MACE-MPA-0 (machine-learned potential) predicts that the (001) B20 nickel monosilicide surface (8.9 Å thick film) has a surface energy of 1.2 J/m2.